DFT results

formula & space group & case & theory & result \\
\hline
PbCO₃ & R3m, no. 160 & gap: HSE06, wavelength: 589, thickness: 500 & an independent-particle absorption spectrum with spin-orbit coupling (PBE, with HSE06's shift) & theoretical blueshift of the optical absorption onset from the electronic band gap, spin–orbit effects included 0.28 eV; spread of the absorption onset energy E_onset between polarisations (with SOC) 0.02 eV; absorption coefficient α at λ = 589 nm (SOC included) 0.00 per μm; maximum theoretical photovoltaic efficiency of a 500 nm thick absorber layer including spin-orbit coupling 0.0 %; refractive index n at 589 nm (with SOC) 2.11; birefringence at 589 nm with SOC 0.308 \\
Sr₂AgPI₂ & P6₃/mmc, no. 194 & gap: HSE06, wavelength: 589, thickness: 500 & an independent-particle absorption spectrum with spin-orbit coupling (r2SCAN, with HSE06's shift) & theoretical blueshift of the optical absorption onset from the electronic band gap, spin–orbit effects included 0.00 eV; refractive index n at 589 nm (with SOC) 2.44; birefringence at 589 nm with SOC 0.136 \\
RaTeI & P4bm, no. 100 & gap: HSE06, wavelength: 589, thickness: 500 & an independent-particle absorption spectrum with spin-orbit coupling (r2SCAN, with HSE06's shift) & theoretical blueshift of the optical absorption onset from the electronic band gap, spin–orbit effects included 0.06 eV; refractive index n at 589 nm (with SOC) 2.44; birefringence at 589 nm with SOC 0.314 \\
dolomite CaMg(CO₃)₂ & - & gap: HSE06, wavelength: 589, thickness: 500 & an independent-particle absorption spectrum with spin-orbit coupling (r2SCAN, with HSE06's shift) & theoretical blueshift of the optical absorption onset from the electronic band gap, spin–orbit effects included 0.47 eV; refractive index n at 589 nm (with SOC) 1.64; birefringence at 589 nm with SOC 0.177 \\
W₃P₂Se₆F₆ & P321, no. 150 & gap: HSE06, wavelength: 589, thickness: 500 & an independent-particle absorption spectrum with spin-orbit coupling (r2SCAN, with HSE06's shift) & theoretical blueshift of the optical absorption onset from the electronic band gap, spin–orbit effects included 0.00 eV; refractive index n at 589 nm (with SOC) 3.23; birefringence at 589 nm with SOC 1.293 \\
Li₁₁Ta₃O₉F₄ & Cm, no. 8 & gap: HSE06, wavelength: 589, thickness: 500 & an independent-particle absorption spectrum with spin-orbit coupling (r2SCAN, with HSE06's shift) & theoretical blueshift of the optical absorption onset from the electronic band gap, spin–orbit effects included 0.00 eV; refractive index n at 589 nm (with SOC) 2.09; birefringence at 589 nm with SOC 0.410 \\
barium bismuth tantalum oxide Ba₂BiTaO₆ & R3̄, no. 148 & gap: HSE06, wavelength: 589, thickness: 500 & an independent-particle absorption spectrum with spin-orbit coupling (PBE, with HSE06's shift) & theoretical blueshift of the optical absorption onset from the electronic band gap, spin–orbit effects included 0.04 eV; spread of the absorption onset energy E_onset between polarisations (with SOC) 0.02 eV; absorption coefficient α at λ = 589 nm (SOC included) 0.00 per μm; maximum theoretical photovoltaic efficiency of a 500 nm thick absorber layer including spin-orbit coupling 3.5 %; refractive index n at 589 nm (with SOC) 2.43; birefringence at 589 nm with SOC 0.019 \\
TlBi3O4I2 & Amm2 & gap: HSE06, wavelength: 1550, thickness: 500 & an independent-particle absorption spectrum with spin-orbit coupling (PBE, with HSE06's shift) & theoretical blueshift of the optical absorption onset from the electronic band gap, spin–orbit effects included 0.40 eV; spread of the absorption onset energy E_onset between polarisations (with SOC) 0.00 eV; absorption coefficient α at λ = 1550 nm (SOC included) 0.00 per μm; maximum theoretical photovoltaic efficiency of a 500 nm thick absorber layer including spin-orbit coupling 12.5 %; refractive index n at 1550 nm (with SOC) 2.70; birefringence at 1550 nm with SOC 0.243 \\
Sr₂Sb₂O₂Se₃ & C2/c, no. 15 & gap: HSE06, wavelength: 589, thickness: 500 & an independent-particle absorption spectrum with spin-orbit coupling (r2SCAN, with HSE06's shift) & theoretical blueshift of the optical absorption onset from the electronic band gap, spin–orbit effects included 0.06 eV; refractive index n at 589 nm (with SOC) 4.02; birefringence at 589 nm with SOC 2.411 \\
In₃PS₂ & P3m1, no. 156 & gap: HSE06, wavelength: 589, thickness: 500 & an independent-particle absorption spectrum with spin-orbit coupling (PBE, with HSE06's shift) & theoretical blueshift of the optical absorption onset from the electronic band gap, spin–orbit effects included 0.01 eV; spread of the absorption onset energy E_onset between polarisations (with SOC) 0.34 eV; absorption coefficient α at λ = 589 nm (SOC included) 4.83 per μm; maximum theoretical photovoltaic efficiency of a 500 nm thick absorber layer including spin-orbit coupling 32.1 %; refractive index n at 589 nm (with SOC) 3.02; birefringence at 589 nm with SOC 0.188 \\
Ba2HfS4 & I4/mmm & gap: HSE06, wavelength: 589, thickness: 500 & an independent-particle absorption spectrum with spin-orbit coupling (r2SCAN, with HSE06's shift) & theoretical blueshift of the optical absorption onset from the electronic band gap, spin–orbit effects included 0.25 eV; refractive index n at 589 nm (with SOC) 2.67; birefringence at 589 nm with SOC 0.029 \\